* D024 TiPd3 (space group P63/mmc), (10-11) surface plane: DFT-r2SCAN surface energy 1.98 J/m²
* orthorhombic Fe3Al2Si4 (space group Cmcm), (131) surface plane, ISPIN = 1: DFT-r2SCAN work function 4.40 eV
* scheelite-type ScVO4 (space group I41/a): derived from the RPA on formation and cohesion (on r2SCAN's orbitals) formation energy per O atom by the RPA -4.49 eV
* hexagonal Zr2N2Se (space group P63/mmc): diffusion Monte Carlo on cohesion (with LDA's fixed nodes, against r2SCAN) correction by diffusion Monte Carlo to the cohesive energy 0.11 eV per atom
* hexagonal TaOs3 (space group P63/mmc), (10-10) surface plane: DFT-r2SCAN work function 5.06 eV
* Zr5Al3N (space group P63/mcm), (21-32) surface: DFT-r2SCAN surface energy 1.92 J/m²
* triclinic Fe2P2O7 (space group P-1): PBEsol+DMFT at 600 K, paramagnetic largest instantaneous local moment along one axis by DMFT 3.90 μB, paramagnet's largest lasting local moment along one axis by DMFT 3.90 μB, gap of the paramagnet by DMFT 4.4 eV
* Hg2Mo2O7 (space group P-1): DFT-r2SCAN bulk modulus 45 GPa
* monoclinic CrCl2F (space group C2/m): r2SCAN+rVV10 shear modulus 10 GPa, Young's modulus 27 GPa
* tetragonal Mn2B: DFT-r2SCAN largest atomic moment 2.62 μB, magnetisation 0.03 T, size of the spin polarisation at Fermi level 39 %, lead of parallel spins over the best other order -277 meV per magnetic atom
* orthorhombic BaCu3O4 (space group Cmmm): DFT-r2SCAN (remark: the magnetic order is undecided) net magnetic moment 0.12 μB per atom
* rhombohedral ScInSe2 (space group R-3m): r2SCAN+rVV10 (remark: the crystal is unstable) energy to give off solid Se 1.02 eV per Se atom